We ran HSE06 on r2SCAN geometries on an O atom (bonded to 2 In, 1 Ga and 1 Zn; 2.90 Å from the defect) at an O vacancy (charge +2; the missing O was bonded to 2 Ga and 1 Zn; nearest metals Zn at 1.9 Å, Ga at 2.1 Å, Ga at 2.7 Å, In at 3.6 Å and Ga at 3.8 Å) in amorphous form of InGaZnO₄ (remark: such values missed their lab check; a learned potential made the glass; includes a lasting rearrangement of the glass) and found that its ¹⁷O quadrupole coupling constant (C_Q) is 3.41 MHz.